Formula & Space group & Case & Theory & Broken-bond count per step-edge repeat length (terrace contribution subtracted, neighbour cut-off 2.53 Å) & Step-edge repeat length [Å] & Step height h [Å] \\
\hline
TiN & Fm-3m & B step (close-packed, with a triangular microfacet) on the N-ended (111) surface, unreconstructed, one layer high, from the vicinal (331) surface with terraces 6.0 Å wide, second lowest-energy edge termination in PBEsol at midway chemical potentials, whose least coordinated atom is N with 2 neighbours, with 0.33 more N atoms per period than the crystal and its terraces would have & DFT-PBEsol & 2 & 2.98 & 2.43 \\